Calculated properties

PET-MAD predicts that the YIr₃B₂(11-21) surface (P6/mmm) has an adsorption energy of whole N2 by a learned potential, which relaxed the structures of -1.17 eV and an energy of N2's fragments side by side by a learned potential, which relaxed the structures of -1.69 eV.

PET-MAD predicts that the NdRhSi(0 0 1) surface (P4/nmm) has an adsorption energy of whole N2 by a learned potential, which relaxed the structures of -1.25 eV.

PET-MAD gives the W₄TcP₅(0 0 1) surface (Cm) an adsorption energy of whole N2 by a learned potential, which relaxed the structures of -0.99 eV.

PET-MAD predicts that the Hf₃Mo₂C₄(3 1 -2) surface (C2/m) has an adsorption energy of whole N2 by a learned potential, which relaxed the structures of -0.91 eV.

PET-MAD predicts that the V₃PN(1 3 0) surface (Cmcm) has an adsorption energy of whole N2 by a learned potential, which relaxed the structures of -0.55 eV.

PET-MAD predicts that the LaRhGa(1 0 1) surface (Pnma) has an adsorption energy of whole N2 by a learned potential, which relaxed the structures of -0.85 eV.